Formula  System  Theory  d_min(Pb–O), q = 0 [angstrom]  Pb dopant offset from the lattice site at q = 0 [angstrom]
rutile O₂Sn  Pb atom occupying a Sn lattice site  HSE06  2.12  0.00